* CuSnBi in R-3m: r²SCAN+D3(BJ) mean atomic volume 23.9 Å^3/atom
* CoPtCuAl5 in P4mm: DFT (PBEsol) magnetic moment per atom 0.02 μB/atom
* Ba2SrCaP2O in Cmcm: AM05 harmonic mean of the directional hole effective masses 0.271 m_0, energy relative to the ordered Immm structure -8.002 meV atom⁻¹
* WTe2 in P-6m2, -1.5% biaxial strain in the (0001) plane, other dimensions held: r²SCAN+rVV10 average nearest-neighbour interatomic distance 2.716 Å, shortest W nearest-neighbour distance 2.716 Å, largest W–ligand distance in the first coordination shell 2.718 Å
* Cs2MoBr5I in I4mm, -1.5% biaxial strain in the (001) plane: HSE06 hybrid DFT (remark: doubtful: the run may have ended in a false, metastable or unconverged electronic or spin state) highest spin moment of any atom 1.862 Bohr magnetons
* NbSn3Se7Te in P3m1: rev-vdW-DF2 mean atomic volume 24.7 Å^3/atom
* BaBiSbO6 in P312, on the lattice of BaBiAsO6: r2SCAN meta-GGA θD from elastic constants 316.5 K
* IrCo6Ti5 in Cmmm, on the lattice of IrCo6Ni5: HSE12 density of states N(E) averaged over approximately EF ± 0.4 eV 0.514 states/eV per atom
* V2TiReS8 in Pmm2, Pmm2 order with 57% unlike pairs: BEEF-vdW density of states N(E) averaged over approximately EF ± 0.4 eV 0.266 states/eV per atom, electron spin polarization in an energy window around EF 37.12 %, highest spin moment of any atom 0.826 Bohr magnetons
* hexagonal diamond Si: GW (G0W0 from PBE) calculated direct band gap 1.659 eV; vs experimental value: Si (diamond, Fd-3m): smallest direct gap 3.4 eV (approximate)
* Rh2Al3 in I4/mmm: HSE12s density of states N(E) averaged over approximately EF ± 0.2 eV 0.399 states/eV per atom
* Mg2GdAu in I4/mmm: PBEsol+U magnetic moment per atom 0.00 μB/atom